Relaxed structures from a DFT study of Ni on Ga's site at the Ga core of the Lomer edge dislocation in GaAs (F-43m)

They can include metastable forms and reference structures, such as a clean host or a free molecule. Learned potentials proposed many of the starting structures, and made any amorphous part.

The defect in the dipole's cell (As280Ga279Ni, net moment 1 μB), relaxed in r2SCAN:
560
Lattice="19.9079 -20.1493 -2.0116 19.9108 20.1493 1.9971 0 0 16.0337" pbc="T T T"
Ga 19.953 -18.007 -0.009
As 22.047 -16.57 -0.011
As 18.074 -16.517 -0.009
Ga 24.427 -12.281 -0.01
Ga 20.434 -12.25 -0.009
Ga 16.536 -12.14 -0.009
Ga 12.628 -11.981 -0.006
As 26.508 -10.882 -0.011
As 18.524 -10.755 -0.008
As 22.447 -10.811 -0.01
As 10.615 -10.675 -0.006
As 14.63 -10.674 -0.011
Ga 8.687 -6.651 0.009
Ga 12.551 -6.658 0.012
Ga 16.474 -6.561 -0.009
Ga 20.349 -6.472 -0.011
Ga 24.366 -6.467 -0.011
Ga 28.464 -6.377 -0.011
Ga 32.587 -6.377 -0.012
As 10.623 -5.258 0.026
As 6.762 -5.225 0
As 14.473 -5.227 0
As 18.329 -5.033 -0.01
As 22.301 -5.026 -0.009
As 26.348 -4.976 -0.01
As 34.703 -4.976 -0.012
As 30.526 -4.856 -0.01
Ga 9.409 -1.232 0.031
Ga 11.824 -1.231 0.035
Ga 5.573 -0.821 0.004
Ga 15.658 -0.82 0
Ga 1.556 -0.744 -0.001
Ga 19.677 -0.744 -0.007
Ga 23.719 -0.701 -0.009
Ga 37.334 -0.701 -0.014
Ga 27.814 -0.625 -0.011
Ga 33.237 -0.624 -0.013
As 19.557 -19.406 1.997
Ga 18.289 -15.098 1.994
Ga 22.257 -15.144 1.994
As 20.326 -13.675 1.994
As 24.344 -13.737 1.992
As 16.473 -13.522 1.995
Ga 18.52 -9.36 1.996
Ga 22.446 -9.365 1.994
Ga 26.496 -9.391 1.993
Ga 30.525 -9.399 1.992
Ga 10.616 -9.344 2.007
Ga 14.619 -9.335 1.997
As 8.619 -8.017 2.001
As 12.615 -8.022 2.003
As 16.567 -7.932 1.996
As 20.46 -7.898 1.994
As 24.457 -7.928 1.993
As 28.509 -7.874 1.993
Ga 6.855 -3.863 2.004
Ga 14.379 -3.863 2.003
Ga 18.151 -3.624 1.998
Ga 22.122 -3.596 1.996
Ga 26.216 -3.521 1.994
Ga 34.836 -3.52 1.992
Ga 30.526 -3.361 1.993
As 8.796 -2.509 2.022
As 12.438 -2.509 2.025
As 5.13 -2.213 2.004
As 16.103 -2.213 2
As 20.041 -2.149 1.996
As 24.053 -2.12 1.995
As 36.999 -2.12 1.99
As 28.221 -2.027 1.993
As 32.831 -2.027 1.991
Ga 8.189 1.908 2.002
Ga 13.043 1.909 2
Ga 4.059 2.094 2.001
Ga 17.174 2.094 1.995
Ga 21.188 2.142 1.994
Ga 25.126 2.201 1.995
Ga 35.924 2.201 1.989
Ga 28.789 2.678 1.993
Ga 32.255 2.674 1.992
As 10.616 3.109 2
As 6.244 3.465 1.999
As 14.989 3.465 1.996
As 19.094 3.58 1.995
As 23.066 3.633 1.995
As 26.766 3.929 1.993
As 34.279 3.924 1.991
As 30.524 4.273 1.992
Ga 8.599 7.722 2
Ga 12.635 7.722 1.999
Ga 16.714 7.868 1.998
Ga 20.708 7.9 1.996
Ga 24.605 8.012 1.992
Ga 28.513 8.169 1.993
As 10.617 9.246 2
As 14.634 9.267 1.999
As 18.694 9.338 1.997
As 22.616 9.396 1.994
As 26.512 9.476 1.989
Ga 24.671 13.59 1.992
Ga 16.778 13.683 1.998
Ga 20.795 13.678 1.994
As 18.842 15.124 1.997
As 22.815 15.117 1.994
Ga 10.617 -4.034 2.06
Ga 19.95 -18.004 4.001
As 22.043 -16.565 4
As 18.072 -16.514 4
Ga 20.437 -12.252 4
Ga 24.429 -12.283 3.998
Ga 16.543 -12.148 4.001
Ga 12.631 -11.987 4.004
As 26.508 -10.882 3.998
As 18.527 -10.757 4
As 22.449 -10.812 3.998
As 10.615 -10.686 4.008
As 14.636 -10.684 4
Ga 8.634 -6.683 4.008
Ga 12.598 -6.683 4.007
Ga 16.493 -6.567 4.003
Ga 20.361 -6.476 4
Ga 24.373 -6.468 3.998
Ga 28.467 -6.377 3.998
Ga 32.585 -6.377 3.997
As 10.616 -5.373 4.036
As 6.732 -5.226 4.006
As 14.5 -5.227 4.005
As 18.349 -5.038 4.001
As 22.313 -5.028 4
As 26.353 -4.976 3.998
As 34.698 -4.976 3.996
As 30.526 -4.855 3.997
Ga 9.399 -1.224 4.015
Ga 11.834 -1.223 4.018
Ga 5.556 -0.821 4.008
Ga 15.675 -0.821 4.004
Ga 1.544 -0.744 4.008
Ga 19.689 -0.744 4.001
Ga 23.725 -0.701 3.999
Ga 37.327 -0.701 3.994
Ga 27.817 -0.625 3.998
Ga 33.234 -0.623 3.996
As 7.748 0.538 4.009
As 13.484 0.539 4.007
As 3.68 0.695 4.008
As 17.552 0.695 4.002
As 21.584 0.743 4
As 25.621 0.813 3.999
As 35.432 0.813 3.994
As 29.278 1.341 3.997
As 31.765 1.337 3.996
Ga 10.616 4.638 4.004
Ga 6.402 4.912 4.003
Ga 14.831 4.911 4.001
Ga 18.884 5.006 3.999
Ga 22.852 5.052 3.998
Ga 26.679 5.303 3.997
Ga 34.37 5.299 3.994
Ga 30.525 5.573 3.996
As 8.581 6.217 4.004
As 12.652 6.216 4.003
As 16.796 6.412 4.001
As 20.814 6.475 3.999
As 24.666 6.63 3.995
As 28.516 6.833 3.996
As 32.535 6.832 3.994
Ga 14.647 10.758 4.003
Ga 18.696 10.785 4.001
Ga 22.622 10.791 3.998
Ga 26.526 10.818 3.995
As 16.686 12.222 4.002
As 24.576 12.219 3.996
As 12.633 12.275 4.004
As 20.682 12.252 3.999
Ga 22.993 16.525 4.002
Ga 19.022 16.553 4.002
As 21.103 18 4.001
As 19.557 -19.406 6.006
Ga 18.29 -15.099 6.006
Ga 22.257 -15.143 6.006
As 20.327 -13.674 6.006
As 24.344 -13.735 6.005
As 16.474 -13.524 6.008
Ga 18.526 -9.364 6.006
Ga 22.45 -9.367 6.003
Ga 26.497 -9.392 6.002
Ga 30.525 -9.4 6.001
Ga 10.615 -9.339 6.008
Ga 14.627 -9.342 6.007
As 8.604 -8.027 6.008
As 12.626 -8.028 6.008
As 16.575 -7.937 6.007
As 20.466 -7.901 6.005
As 24.46 -7.929 6.003
As 28.51 -7.875 6.002
Ga 10.616 -4.022 6.008
Ga 6.849 -3.865 6.009
Ga 14.384 -3.865 6.008
Ga 18.156 -3.626 6.005
Ga 22.126 -3.597 6.004
Ga 26.219 -3.521 6.002
Ga 34.834 -3.521 6
Ga 30.526 -3.362 6.001
As 8.791 -2.507 6.008
As 12.441 -2.508 6.01
As 5.125 -2.215 6.011
As 16.107 -2.214 6.006
As 20.045 -2.149 6.005
As 24.055 -2.12 6.004
As 36.996 -2.119 5.999
As 28.222 -2.026 6.002
As 32.83 -2.026 6
Ga 8.181 1.923 6.01
Ga 13.051 1.923 6.008
Ga 4.053 2.1 6.012
Ga 17.18 2.1 6.006
Ga 21.191 2.145 6.004
Ga 25.127 2.202 6.004
Ga 35.924 2.202 5.998
Ga 28.789 2.679 6.002
Ga 32.255 2.675 6
As 10.616 3.114 6.009
As 6.237 3.474 6.01
As 14.996 3.474 6.008
As 19.098 3.584 6.006
As 23.068 3.636 6.004
As 26.766 3.93 6.001
As 34.279 3.925 5.999
As 30.524 4.273 6
Ga 8.599 7.721 6.009
Ga 12.635 7.721 6.008
Ga 16.713 7.866 6.006
Ga 20.705 7.898 6.004
Ga 24.599 8.005 6.001
Ga 28.509 8.163 6.003
As 10.617 9.245 6.008
As 14.633 9.267 6.007
As 18.692 9.337 6.006
As 22.613 9.395 6.002
As 26.506 9.468 5.999
Ga 24.65 13.583 6.003
Ga 16.77 13.681 6.007
Ga 20.781 13.673 6.005
As 18.83 15.121 6.006
As 22.793 15.111 6.005
Ga 19.953 -18.007 8.011
As 22.047 -16.569 8.011
As 18.074 -16.516 8.011
Ga 24.428 -12.281 8.009
Ga 20.436 -12.25 8.01
Ga 16.542 -12.146 8.013
Ga 12.631 -11.987 8.011
As 26.508 -10.881 8.008
As 18.526 -10.755 8.012
As 22.448 -10.81 8.009
As 10.615 -10.686 8.009
As 14.635 -10.683 8.014
Ga 8.633 -6.683 8.009
Ga 12.597 -6.682 8.008
Ga 16.492 -6.567 8.011
Ga 20.361 -6.476 8.009
Ga 24.373 -6.468 8.007
Ga 28.467 -6.377 8.006
Ga 32.584 -6.377 8.005
As 10.615 -5.373 7.98
As 6.731 -5.227 8.012
As 14.499 -5.227 8.011
As 18.349 -5.038 8.01
As 22.312 -5.028 8.009
As 26.353 -4.976 8.007
As 34.698 -4.976 8.005
As 30.525 -4.855 8.006
Ga 9.399 -1.223 8.001
Ga 11.833 -1.224 8.003
Ga 5.556 -0.821 8.013
Ga 15.675 -0.821 8.009
Ga 1.544 -0.743 8.016
Ga 19.689 -0.743 8.009
Ga 23.725 -0.701 8.008
Ga 37.327 -0.7 8.003
Ga 27.817 -0.624 8.007
Ga 33.234 -0.623 8.005
As 7.747 0.538 8.011
As 13.483 0.538 8.008
As 3.679 0.695 8.016
As 17.552 0.695 8.009
As 21.584 0.744 8.009
As 25.621 0.814 8.009
As 35.432 0.814 8.003
As 29.278 1.342 8.006
As 31.765 1.338 8.005
Ga 10.617 4.638 8.013
Ga 6.402 4.913 8.017
Ga 14.831 4.911 8.014
Ga 18.884 5.007 8.012
Ga 22.85 5.051 8.009
Ga 26.676 5.3 8.007
Ga 34.372 5.297 8.005
Ga 30.525 5.572 8.006
As 8.581 6.217 8.014
As 12.652 6.217 8.013
As 16.796 6.413 8.013
As 20.814 6.476 8.011
As 24.664 6.629 8.007
As 28.514 6.829 8.007
As 32.537 6.828 8.005
Ga 14.645 10.757 8.012
Ga 18.692 10.782 8.011
Ga 22.615 10.787 8.008
Ga 26.515 10.808 8.007
As 16.682 12.22 8.011
As 20.675 12.249 8.009
As 24.567 12.213 8.007
As 12.632 12.275 8.012
Ga 22.987 16.524 8.009
Ga 19.017 16.552 8.01
As 21.098 18 8.009
As 19.564 -19.41 10.016
Ga 18.289 -15.097 10.015
Ga 22.257 -15.142 10.013
As 20.326 -13.674 10.014
As 24.345 -13.736 10.012
As 16.472 -13.522 10.018
Ga 18.519 -9.359 10.016
Ga 22.445 -9.364 10.014
Ga 26.495 -9.391 10.012
Ga 30.525 -9.399 10.011
Ga 10.615 -9.343 10.01
Ga 14.616 -9.333 10.017
As 8.616 -8.021 10.014
As 12.613 -8.019 10.014
As 16.565 -7.931 10.018
As 20.459 -7.897 10.016
As 24.456 -7.927 10.013
As 28.509 -7.874 10.011
Ga 10.614 -4.034 9.957
Ga 6.853 -3.863 10.014
Ga 14.378 -3.863 10.013
Ga 18.15 -3.624 10.012
Ga 22.122 -3.596 10.012
Ga 26.216 -3.521 10.01
Ga 34.836 -3.52 10.009
Ga 30.526 -3.361 10.01
As 8.794 -2.508 9.993
As 12.435 -2.51 9.996
As 5.128 -2.213 10.018
As 16.102 -2.213 10.013
As 20.04 -2.149 10.014
As 24.052 -2.12 10.013
As 36.999 -2.119 10.008
As 28.22 -2.026 10.011
As 32.831 -2.026 10.009
Ga 8.188 1.909 10.018
Ga 13.042 1.907 10.016
Ga 4.059 2.094 10.022
Ga 17.174 2.094 10.016
Ga 21.188 2.143 10.015
Ga 25.126 2.201 10.014
Ga 35.925 2.201 10.008
Ga 28.789 2.679 10.011
Ga 32.255 2.675 10.01
As 10.616 3.109 10.017
As 6.243 3.467 10.021
As 14.988 3.464 10.02
As 19.093 3.58 10.017
As 23.066 3.635 10.015
As 26.766 3.929 10.012
As 34.28 3.924 10.01
As 30.524 4.273 10.011
Ga 8.599 7.722 10.018
Ga 12.635 7.722 10.017
Ga 16.713 7.868 10.017
Ga 20.706 7.9 10.015
Ga 24.598 8.005 10.013
Ga 28.509 8.163 10.01
As 10.617 9.246 10.018
As 14.633 9.268 10.017
As 18.693 9.338 10.017
As 22.614 9.396 10.014
As 26.505 9.467 10.013
Ga 24.65 13.583 10.011
Ga 16.77 13.681 10.016
Ga 20.781 13.673 10.014
As 18.83 15.121 10.015
As 22.793 15.111 10.013
Ga 19.953 -18.006 12.018
As 22.047 -16.567 12.017
As 18.074 -16.516 12.018
Ga 24.428 -12.282 12.016
Ga 20.434 -12.25 12.018
Ga 16.536 -12.14 12.022
Ga 12.627 -11.981 12.021
As 26.508 -10.882 12.015
As 18.524 -10.755 12.019
As 22.447 -10.811 12.016
As 10.615 -10.674 12.022
As 14.629 -10.674 12.024
Ga 8.681 -6.656 12.005
Ga 12.544 -6.653 12.005
Ga 16.471 -6.56 12.023
Ga 20.347 -6.471 12.02
Ga 24.366 -6.466 12.017
Ga 28.464 -6.377 12.015
Ga 32.587 -6.377 12.014
As 10.611 -5.259 11.991
As 6.759 -5.226 12.018
As 14.469 -5.226 12.017
As 18.327 -5.033 12.02
As 22.3 -5.026 12.018
As 26.348 -4.976 12.015
As 34.703 -4.976 12.013
As 30.525 -4.856 12.013
Ga 9.406 -1.232 11.984
Ga 11.821 -1.235 11.988
Ga 5.573 -0.82 12.018
Ga 15.658 -0.821 12.013
Ga 1.555 -0.744 12.025
Ga 19.677 -0.744 12.017
Ga 23.719 -0.701 12.017
Ga 37.333 -0.701 12.012
Ga 27.814 -0.625 12.015
Ga 33.237 -0.624 12.013
As 7.752 0.526 12.026
As 13.477 0.522 12.026
As 3.689 0.688 12.028
As 17.543 0.687 12.023
As 21.577 0.739 12.019
As 25.617 0.812 12.018
As 35.435 0.812 12.012
As 29.278 1.34 12.015
As 31.766 1.336 12.014
Ga 10.617 4.636 12.021
Ga 6.403 4.912 12.023
Ga 14.83 4.911 12.02
Ga 18.884 5.007 12.019
Ga 22.852 5.053 12.019
Ga 26.679 5.303 12.016
Ga 34.37 5.299 12.014
Ga 30.525 5.574 12.015
As 8.581 6.216 12.022
As 12.652 6.216 12.021
As 16.795 6.412 12.02
As 20.814 6.475 12.019
As 24.666 6.631 12.019
As 28.515 6.833 12.016
As 32.535 6.832 12.014
Ga 14.647 10.758 12.021
Ga 18.696 10.785 12.021
Ga 22.622 10.792 12.018
Ga 26.524 10.816 12.017
As 16.685 12.222 12.021
As 24.575 12.219 12.018
As 12.633 12.276 12.021
As 20.682 12.253 12.02
Ga 22.992 16.525 12.016
Ga 19.021 16.554 12.018
As 21.102 18.001 12.018
As 19.564 -19.411 14.02
Ga 18.289 -15.098 14.022
Ga 22.257 -15.142 14.021
As 20.326 -13.675 14.021
As 24.345 -13.737 14.019
As 16.472 -13.523 14.023
Ga 18.517 -9.36 14.023
Ga 22.444 -9.365 14.02
Ga 26.495 -9.391 14.019
Ga 30.525 -9.399 14.018
Ga 10.616 -9.327 14.025
Ga 14.6 -9.316 14.023
As 8.628 -7.986 14.025
As 12.603 -7.986 14.024
As 16.563 -7.932 14.023
As 20.457 -7.898 14.021
As 24.455 -7.928 14.019
As 28.509 -7.874 14.019
Ni 10.614 -4.248 14.025
Ga 7.019 -3.888 14.025
Ga 14.211 -3.89 14.026
Ga 18.066 -3.624 14.022
Ga 22.087 -3.595 14.021
Ga 26.204 -3.521 14.019
Ga 34.848 -3.521 14.017
Ga 30.526 -3.365 14.018
As 9.057 -2.578 14.023
As 12.173 -2.58 14.031
As 5.267 -2.227 14.028
As 15.963 -2.227 14.023
As 19.979 -2.156 14.022
As 24.028 -2.123 14.021
As 37.022 -2.122 14.016
As 28.214 -2.028 14.019
As 32.838 -2.028 14.017
Ga 8.187 1.911 14.027
Ga 13.045 1.911 14.024
Ga 4.059 2.097 14.029
Ga 17.174 2.097 14.022
Ga 21.188 2.144 14.021
Ga 25.126 2.202 14.021
Ga 35.925 2.202 14.016
Ga 28.789 2.679 14.019
Ga 32.255 2.674 14.018
As 10.616 3.109 14.026
As 6.244 3.468 14.027
As 14.989 3.467 14.024
As 19.094 3.582 14.023
As 23.066 3.634 14.022
As 26.766 3.929 14.02
As 34.279 3.925 14.017
As 30.524 4.273 14.018
Ga 8.599 7.722 14.026
Ga 12.635 7.721 14.025
Ga 16.714 7.867 14.024
Ga 20.707 7.9 14.022
Ga 24.604 8.012 14.023
Ga 28.513 8.169 14.02
As 10.617 9.246 14.026
As 14.633 9.267 14.025
As 18.694 9.338 14.024
As 22.616 9.396 14.021
As 26.511 9.476 14.025
Ga 24.668 13.59 14.023
Ga 16.777 13.683 14.025
Ga 20.793 13.678 14.025
As 18.841 15.124 14.024
As 22.813 15.117 14.023
As 7.753 0.523 16.026
As 13.479 0.525 16.025
As 3.689 0.687 16.029
As 17.543 0.688 16.022
As 21.577 0.739 16.023
As 25.617 0.812 16.024
As 35.435 0.811 16.018
As 29.278 1.34 16.022
As 31.766 1.336 16.021
Ga 10.617 4.636 16.03
Ga 6.403 4.912 16.031
Ga 14.831 4.911 16.028
Ga 18.884 5.007 16.026
Ga 22.852 5.052 16.025
Ga 26.679 5.303 16.023
Ga 34.369 5.299 16.021
Ga 30.525 5.573 16.022
As 8.581 6.216 16.03
As 12.652 6.216 16.029
As 16.796 6.412 16.028
As 20.815 6.475 16.026
As 24.666 6.63 16.024
As 28.516 6.833 16.023
As 32.535 6.832 16.021
Ga 14.647 10.758 16.029
Ga 18.697 10.784 16.027
Ga 22.625 10.791 16.025
Ga 26.541 10.834 16.024
As 16.687 12.221 16.028
As 24.579 12.219 16.024
As 12.634 12.275 16.029
As 20.684 12.251 16.026
Ga 23.076 16.525 16.026
Ga 19.055 16.554 16.027
As 21.163 17.993 16.026
